Calculated properties

Ge2 Ho1 Rh2 in No. 139 / DFT (r2SCAN) / ρ × λ (worst axis) 20.7 ×10⁻¹⁶ Ω m²